orthorhombic BaNiO₂ in #63, +1.6% biaxial strain in the (100) plane by r2SCAN (remark: doubtful) => electron band mass 1.55 m_e
Mg3SnSe2Te2 in R3m, +1.2% biaxial strain in the (11-20) plane by r2SCAN => electron band mass 0.25 m_e
InB<sub>3</sub>N<sub>4</sub> in #38, +0.75% biaxial strain parallel to (010) by HSE06 (remark: doubtful: two programs disagree under PBEsol) => electron band mass 0.80 m_e
BaSeI in Immm by PBEsol => electron band mass 0.82 m_e
AgGaSe<sub>2</sub> (silver selenogallate) in #72 by r2SCAN+D4 => electron band mass 0.42 m_e
SnTlSbBr<sub>6</sub> in #149 by HSE12s => electron band mass 0.47 m_e
BaSrSn2H12 in R-3m by r2SCAN => electron band mass 0.27 m_e
AgGaOS in P21/c by r2SCAN => electron band mass 0.31 m_e
Ga<sub>2</sub>CuPS<sub>2</sub> in #119, +3% uniaxial deformation along [001] by revTPSS => electron band mass 0.14 m_e
PbRbP in #186 by MVS => electron band mass 0.17 m_e
InSeS in #14 by HSE06 => electron band mass 0.44 m_e
In3AlAs2Sb2 in P-4m2 by r2SCAN (remark: doubtful: the gap is so narrow that the bands may be inverted) => electron band mass 0.03 m_e
C<sub>12</sub>H<sub>36</sub>Cl<sub>12</sub>O<sub>6</sub>S<sub>6</sub>Tc<sub>3</sub> in #2, 3 GPa by LDA (remark: doubtful) => electron band mass 4.06 m_e
C8H6Se2 in P21/c, at 1 GPa by LDA (remark: doubtful) => electron band mass 1.64 m_e
MnCs<sub>3</sub>O<sub>4</sub> in #121, constrained to the Cs<sub>3</sub>ReO<sub>4</sub> lattice by PBEsol+U => electron band mass 2.03 m_e
Al<sub>2</sub>GaIn<sub>3</sub>As<sub>6</sub> in #8, -1.2% biaxial strain parallel to (001) by r2SCAN => electron band mass 0.07 m_e